Computed values

orthorhombic Sc₃Fe₄Ge₄ (Immm); r2SCAN; heat of formation -0.49 eV/atom
orthorhombic K₂NiSb₂ (Cmcm); mBJ; computed minimum direct gap minus fundamental gap with the modified Becke–Johnson potential 0.00 eV